Calculated properties

interstitial F in amorphous In-Ga-Zn oxide (In:Ga:Zn = 2:1:3), at a site where it rests at charge -1 as a fluoride ion, with F bonded to Zn at 2.09 Å, In at 2.27 Å, In at 2.37 Å, Fermi level at the conduction band minimum, against ½F2 by HISS (remark: a learned potential made the glass; not checked against measurements; one site in one model) → formation energy (charge -1) -3.81 eV
hexagonal Pd<sub>2</sub>Si (palladium silicide) (P-62m), cobalt-for-palladium substitution, lowest-energy inequivalent site, rich limits bounded by the elemental phases or spontaneous vacancy formation, competing compounds not considered by RPBE on r²SCAN geometries (remark: not checked against measurements) → solution energy (Pd-rich, Co from bulk Co) 0.70 eV, solution energy (Si-rich, Co from bulk Co) -0.29 eV